Calculated properties

Rb3Zn2VF9 (P-3m1, #164) was studied in r2SCAN+U, where its formation energy equals -2.91 eV/atom.